{"formula": "Ca₂C₂AsN₃", "sg": "C2, no. 5", "xc": "optB86b-vdW", "ΔE_f [eV atom⁻¹]": -0.4}
{"formula": "Mg₂PdAs", "sg": "Fm-3m, no. 225", "xc": "DFT-r2SCAN", "ΔE_f [eV atom⁻¹]": -0.5}